r2SCAN+rVV10 predicts that a full inhibitor layer of chlorotrimethylsilane (bound by SiMe3Cl → SiC3H9* + Cl*) on clean (111) surface of copper (1.48 nm² supercell, coverage of 2.0 molecules/nm²) (remark: this layer may not form) has a mean Si-Cu bond length to the surface of 2.59 Å, a mean qB of the largest adsorbed fragment of each molecule of 0.05 e and a change in the cell's dipole moment from the uninhibited surface (positive if its positive end points outward) of 0.56 e Å.